Simulation summary

NbRhCo2Ni2 (Imm2)
functional: MS1
net spin moment: 0.73 Bohr magnetons per atom